Calculated properties

[HSE06 ΔSCF on r2SCAN+rVV10 geometries] low quartz SiO2(10-10) with 7.6 vicinal hydroxyls per nm², C atom (bonded to 3 H and In; one of 3 alike) of intact adsorbed InMe3, adsorbed at an areal density of 0.76/nm² (remark: not checked against measurements): chemical shift ΔEb of the C 1s core level relative to C with 3 H and one In as bonded neighbours in an isolated In(CH3)3 molecule = -0.40 eV